First-principles data

[TM] Pd4RuFe3Sc8 [I4/mmm] (remark: doubtful: it includes the strain energy of another functional's geometry): mixing energy relative to Sc2RuPd and Sc2FePd in the P4/mmm structure = 3.356 meV/atom